DFT results

S6 V3 W1 (P6₃22) by r2SCAN => V/N 16.2 Å³/atom